Simulation summary

According to r²SCAN, Li$_{10}$Zn$_4$O$_9$ in P4$_2$/nmc has a vibrational free energy (50 K) of 73 meV/atom, a vibrational free energy (100 K) of 72 meV/atom, a vibrational free energy (200 K) of 66 meV/atom, a vibrational free energy (298 K) of 53 meV/atom, a vibrational free energy (600 K) of -21 meV/atom and a vibrational free energy (1000 K) of -174 meV/atom.
According to r2SCAN+U, SrCoF5 in C2/c has a vibrational free energy (50 K) of 47 meV/atom, a vibrational free energy (100 K) of 44 meV/atom, a vibrational free energy (200 K) of 29 meV/atom, a vibrational free energy (298 K) of 5 meV/atom, a vibrational free energy (600 K) of -108 meV/atom and a vibrational free energy (1000 K) of -315 meV/atom.
At the r²SCAN level, Fr$_2$TlF$_3$ in Cmcm shows a vibrational free energy (50 K) of 16 meV/atom, a vibrational free energy (100 K) of 7 meV/atom, a vibrational free energy (200 K) of -27 meV/atom, a vibrational free energy (298 K) of -73 meV/atom, a vibrational free energy (600 K) of -257 meV/atom and a vibrational free energy (1000 K) of -560 meV/atom.
At the r2SCAN+U level, CaBi$_2$MnO$_6$ in R3 shows a vibrational free energy (50 K) of 56 meV/atom, a vibrational free energy (100 K) of 54 meV/atom, a vibrational free energy (200 K) of 42 meV/atom, a vibrational free energy (298 K) of 21 meV/atom, a vibrational free energy (600 K) of -79 meV/atom and a vibrational free energy (1000 K) of -268 meV/atom.
At the r²SCAN level, MgGaN in P4/nmm shows a vibrational free energy (50 K) of 57 meV/atom, a vibrational free energy (100 K) of 55 meV/atom, a vibrational free energy (200 K) of 45 meV/atom, a vibrational free energy (298 K) of 26 meV/atom, a vibrational free energy (600 K) of -70 meV/atom and a vibrational free energy (1000 K) of -253 meV/atom.
According to r²SCAN, La$_4$MgSi$_3$O$_{13}$ in P6$_3$ has a vibrational free energy (50 K) of 74 meV/atom, a vibrational free energy (100 K) of 73 meV/atom, a vibrational free energy (200 K) of 63 meV/atom, a vibrational free energy (298 K) of 47 meV/atom, a vibrational free energy (600 K) of -38 meV/atom and a vibrational free energy (1000 K) of -205 meV/atom.
According to r²SCAN, Bi$_2$GeO$_5$ in Cm has a vibrational free energy (50 K) of 59 meV/atom, a vibrational free energy (100 K) of 56 meV/atom, a vibrational free energy (200 K) of 41 meV/atom, a vibrational free energy (298 K) of 19 meV/atom, a vibrational free energy (600 K) of -87 meV/atom and a vibrational free energy (1000 K) of -283 meV/atom.
At the r²SCAN level, La2Zr2O5S2 in I4/mmm shows a vibrational free energy (50 K) of 53 meV/atom, a vibrational free energy (100 K) of 51 meV/atom, a vibrational free energy (200 K) of 39 meV/atom, a vibrational free energy (298 K) of 19 meV/atom, a vibrational free energy (600 K) of -83 meV/atom and a vibrational free energy (1000 K) of -274 meV/atom.
At the r2SCAN+rVV10 level, Sr$_4$BiNTe in I4mm shows a vibrational free energy (50 K) of 24 meV/atom, a vibrational free energy (100 K) of 17 meV/atom, a vibrational free energy (200 K) of -10 meV/atom, a vibrational free energy (298 K) of -48 meV/atom, a vibrational free energy (600 K) of -208 meV/atom and a vibrational free energy (1000 K) of -480 meV/atom.
According to r²SCAN, Sr2YRuO6 in P21/c has a vibrational free energy (50 K) of 57 meV/atom, a vibrational free energy (100 K) of 55 meV/atom, a vibrational free energy (200 K) of 44 meV/atom, a vibrational free energy (298 K) of 24 meV/atom, a vibrational free energy (600 K) of -73 meV/atom and a vibrational free energy (1000 K) of -259 meV/atom.
According to r²SCAN, Rb$_2$O$_2$H$_2$SeCl$_4$ in Cmc2$_1$ has a vibrational free energy (50 K) of 80 meV/atom, a vibrational free energy (100 K) of 74 meV/atom, a vibrational free energy (200 K) of 52 meV/atom, a vibrational free energy (298 K) of 21 meV/atom, a vibrational free energy (600 K) of -115 meV/atom and a vibrational free energy (1000 K) of -348 meV/atom.
At the r²SCAN level, beta-Cu$_2$V$_2$O$_7$ shows a vibrational free energy (50 K) of 71 meV/atom, a vibrational free energy (100 K) of 70 meV/atom, a vibrational free energy (200 K) of 59 meV/atom, a vibrational free energy (298 K) of 42 meV/atom, a vibrational free energy (600 K) of -47 meV/atom and a vibrational free energy (1000 K) of -219 meV/atom.
At the r2SCAN+rVV10 level, MgCdSe$_2$ in R3m shows a vibrational free energy (50 K) of 28 meV/atom, a vibrational free energy (100 K) of 23 meV/atom, a vibrational free energy (200 K) of -1 meV/atom, a vibrational free energy (298 K) of -34 meV/atom, a vibrational free energy (600 K) of -181 meV/atom and a vibrational free energy (1000 K) of -436 meV/atom.
At the r²SCAN level, Sr3P3N7 in P2/c shows a vibrational free energy (50 K) of 89 meV/atom, a vibrational free energy (100 K) of 88 meV/atom, a vibrational free energy (200 K) of 80 meV/atom, a vibrational free energy (298 K) of 65 meV/atom, a vibrational free energy (600 K) of -11 meV/atom and a vibrational free energy (1000 K) of -162 meV/atom.
According to r2SCAN+rVV10, Mg$_2$Ga$_2$S$_5$ in P-3m1 has a vibrational free energy (50 K) of 43 meV/atom, a vibrational free energy (100 K) of 41 meV/atom, a vibrational free energy (200 K) of 28 meV/atom, a vibrational free energy (298 K) of 5 meV/atom, a vibrational free energy (600 K) of -105 meV/atom and a vibrational free energy (1000 K) of -310 meV/atom.
According to r²SCAN, Pd7Se4 in P21212 has a vibrational free energy (50 K) of 25 meV/atom, a vibrational free energy (100 K) of 20 meV/atom, a vibrational free energy (200 K) of -2 meV/atom, a vibrational free energy (298 K) of -36 meV/atom, a vibrational free energy (600 K) of -185 meV/atom and a vibrational free energy (1000 K) of -441 meV/atom.
At the r²SCAN level, AgAuF4 in I4/mcm shows a vibrational free energy (50 K) of 42 meV/atom, a vibrational free energy (100 K) of 38 meV/atom, a vibrational free energy (200 K) of 19 meV/atom, a vibrational free energy (298 K) of -10 meV/atom, a vibrational free energy (600 K) of -137 meV/atom and a vibrational free energy (1000 K) of -364 meV/atom.
According to r²SCAN, FeAl$_2$ in Fddd has a vibrational free energy (50 K) of 52 meV/atom, a vibrational free energy (100 K) of 50 meV/atom, a vibrational free energy (200 K) of 41 meV/atom, a vibrational free energy (298 K) of 24 meV/atom, a vibrational free energy (600 K) of -71 meV/atom and a vibrational free energy (1000 K) of -253 meV/atom.
At the r²SCAN level, arsenopyrite-type RuSbTe shows a vibrational free energy (50 K) of 30 meV/atom, a vibrational free energy (100 K) of 27 meV/atom, a vibrational free energy (200 K) of 9 meV/atom, a vibrational free energy (298 K) of -20 meV/atom, a vibrational free energy (600 K) of -152 meV/atom and a vibrational free energy (1000 K) of -386 meV/atom.
At the r2SCAN+rVV10 level, Cs$_2$GeSe$_4$ in C2/m shows a vibrational free energy (50 K) of 19 meV/atom, a vibrational free energy (100 K) of 11 meV/atom, a vibrational free energy (200 K) of -21 meV/atom, a vibrational free energy (298 K) of -64 meV/atom, a vibrational free energy (600 K) of -239 meV/atom and a vibrational free energy (1000 K) of -531 meV/atom.
According to r²SCAN, Ga$_2$Ti$_2$O$_7$ in P2$_1$/c has a vibrational free energy (50 K) of 73 meV/atom, a vibrational free energy (100 K) of 71 meV/atom, a vibrational free energy (200 K) of 62 meV/atom, a vibrational free energy (298 K) of 46 meV/atom, a vibrational free energy (600 K) of -37 meV/atom and a vibrational free energy (1000 K) of -202 meV/atom.
According to r2SCAN+rVV10, CsKCa$_2$Sb$_2$ in P4mm has a vibrational free energy (50 K) of 18 meV/atom, a vibrational free energy (100 K) of 10 meV/atom, a vibrational free energy (200 K) of -21 meV/atom, a vibrational free energy (298 K) of -64 meV/atom, a vibrational free energy (600 K) of -238 meV/atom and a vibrational free energy (1000 K) of -529 meV/atom.
At the r2SCAN+rVV10 level, AuS in C2/m shows a vibrational free energy (50 K) of 35 meV/atom, a vibrational free energy (100 K) of 29 meV/atom, a vibrational free energy (200 K) of 7 meV/atom, a vibrational free energy (298 K) of -24 meV/atom, a vibrational free energy (600 K) of -163 meV/atom and a vibrational free energy (1000 K) of -407 meV/atom.
According to r²SCAN, Zr3AlN in Cmcm has a vibrational free energy (50 K) of 47 meV/atom, a vibrational free energy (100 K) of 45 meV/atom, a vibrational free energy (200 K) of 33 meV/atom, a vibrational free energy (298 K) of 12 meV/atom, a vibrational free energy (600 K) of -94 meV/atom and a vibrational free energy (1000 K) of -291 meV/atom.
At the r²SCAN level, BaCaGe in Pnma shows a vibrational free energy (50 K) of 20 meV/atom, a vibrational free energy (100 K) of 13 meV/atom, a vibrational free energy (200 K) of -15 meV/atom, a vibrational free energy (298 K) of -55 meV/atom, a vibrational free energy (600 K) of -220 meV/atom and a vibrational free energy (1000 K) of -500 meV/atom.
According to r²SCAN, AlTiN$_2$ in P4/mmm has a vibrational free energy (50 K) of 79 meV/atom, a vibrational free energy (100 K) of 79 meV/atom, a vibrational free energy (200 K) of 74 meV/atom, a vibrational free energy (298 K) of 64 meV/atom, a vibrational free energy (600 K) of -2 meV/atom and a vibrational free energy (1000 K) of -144 meV/atom.
According to r²SCAN, SnGeO4 in I41md has a vibrational free energy (50 K) of 76 meV/atom, a vibrational free energy (100 K) of 76 meV/atom, a vibrational free energy (200 K) of 69 meV/atom, a vibrational free energy (298 K) of 56 meV/atom, a vibrational free energy (600 K) of -19 meV/atom and a vibrational free energy (1000 K) of -172 meV/atom.
At the r²SCAN level, SrCa5S6 in C2/m shows a vibrational free energy (50 K) of 36 meV/atom, a vibrational free energy (100 K) of 33 meV/atom, a vibrational free energy (200 K) of 19 meV/atom, a vibrational free energy (298 K) of -7 meV/atom, a vibrational free energy (600 K) of -126 meV/atom and a vibrational free energy (1000 K) of -344 meV/atom.
According to r²SCAN, ZrAl$_4$C$_4$ in P-3m1 has a vibrational free energy (50 K) of 84 meV/atom, a vibrational free energy (100 K) of 83 meV/atom, a vibrational free energy (200 K) of 78 meV/atom, a vibrational free energy (298 K) of 67 meV/atom, a vibrational free energy (600 K) of 2 meV/atom and a vibrational free energy (1000 K) of -139 meV/atom.
According to r2SCAN+rVV10, SrAt2 in P-3m1 has a vibrational free energy (50 K) of 9 meV/atom, a vibrational free energy (100 K) of -4 meV/atom, a vibrational free energy (200 K) of -45 meV/atom, a vibrational free energy (298 K) of -99 meV/atom, a vibrational free energy (600 K) of -309 meV/atom and a vibrational free energy (1000 K) of -647 meV/atom.
At the r²SCAN level, CdAl$_4$O$_7$ in C2/c shows a vibrational free energy (50 K) of 85 meV/atom, a vibrational free energy (100 K) of 84 meV/atom, a vibrational free energy (200 K) of 77 meV/atom, a vibrational free energy (298 K) of 64 meV/atom, a vibrational free energy (600 K) of -8 meV/atom and a vibrational free energy (1000 K) of -155 meV/atom.
At the r²SCAN level, Ag$_2$ZnF$_8$ in P2$_1$/c shows a vibrational free energy (50 K) of 49 meV/atom, a vibrational free energy (100 K) of 46 meV/atom, a vibrational free energy (200 K) of 32 meV/atom, a vibrational free energy (298 K) of 8 meV/atom, a vibrational free energy (600 K) of -103 meV/atom and a vibrational free energy (1000 K) of -308 meV/atom.